Compound; Symmetry; Theory; Magnetic moment [μB per atom]
copper technetium bromide CuTcBr6; C2/m, monoclinic; r2SCAN+rVV10; 0.00
uranium iron boride UFeB4; Pbam, orthorhombic; DFT (r2SCAN); 0.47
Y6Co2Pd; Immm; DFT (r2SCAN); 0.06
La4CoAl intermetallic; P2_1/m, monoclinic; DFT (r2SCAN); 0.07
potassium strontium neptunium oxide K2Sr2NpO6; C2/m, monoclinic; DFT (r2SCAN); 0.09
lithium manganese tin sulfide Li2MnSnS4; Pc, monoclinic; DFT (r2SCAN); 0.00
FeGa2TeO8; Cmmm, orthorhombic; r2SCAN+U; 0.00
CuMg4O5; I4/mmm; r2SCAN+U; 0.10
Sc2HfZn3; P-3m1; DFT (r2SCAN); 0.00
PuZnAsO; R-3m, rhombohedral; DFT (r2SCAN); 1.25
YZr3Al8; R3m; DFT (r2SCAN); 0.04
PtRhF6; C2; DFT (r2SCAN); 0.00
rubidium strontium manganese bromide RbSrMnBr5; C2/c, monoclinic; r2SCAN+U+rVV10; 0.62
cerium bromide CeBr2; R3m, rhombohedral; r2SCAN+rVV10; 0.67
sodium indium uranium bromide NaIn2UBr8; P2/m, monoclinic; r2SCAN+rVV10; 0.00
AcUHfO6; P-31c; r2SCAN+U; 0.11
magnesium tin vanadium fluoride MgSnVF6; P-31c, trigonal; r2SCAN+U; 0.33
Ti2IrZn intermetallic; Cmcm, orthorhombic; DFT (r2SCAN); 0.00
niobium molybdenum oxide Nb2MoO6; P2/c, monoclinic; r2SCAN+U; 0.00
VCo6Ga5; Cmmm; DFT (r2SCAN); 0.00
iron cobalt gallium silicide Fe4Co8GaSi3; R-3m, rhombohedral; DFT (r2SCAN); 1.44
rubidium yttrium plutonium selenide Rb4Y3PuSe8; R-3m, rhombohedral; r2SCAN+rVV10; 0.31
lithium thallium neptunium chloride LiTlNpCl6; P-31c, trigonal; r2SCAN+U; 0.33
Tl2HgPuSe4; P2/m; r2SCAN+rVV10; 0.00
copper iron rhodium sulfide CuFe2Rh3S8; R3m, rhombohedral; DFT (r2SCAN); 0.00
HfMnAl2 intermetallic; Cmcm, orthorhombic; DFT (r2SCAN); 0.70
francium europium fluoride Fr2EuF4; I4/mmm, tetragonal; DFT (r2SCAN); 0.99
potassium gadolinium phosphide K3GdP2; Ibam, orthorhombic; r2SCAN+rVV10; 1.17
Co2Ni5Pt2 intermetallic; C2/m, monoclinic; DFT (r2SCAN); 0.95
NiPt8Au2 intermetallic; C2/m, monoclinic; DFT (r2SCAN); 0.22
YPuNBr3; C2/m, monoclinic; r2SCAN+rVV10; 0.00
nickel indium tin oxide NiIn2SnO6; R3, rhombohedral; r2SCAN+U; 0.00